{"formula": "Cu4Al2InBS8", "sg": "C2", "case": "(001) biaxial strain, ε = -0.5%", "xc": "DFT (PBEsol)", "cell volume per atom [Å³ per atom]": 17.5}
{"formula": "PtAl", "sg": "R-3m", "xc": "OFR2", "cell volume per atom [Å³ per atom]": 14.7}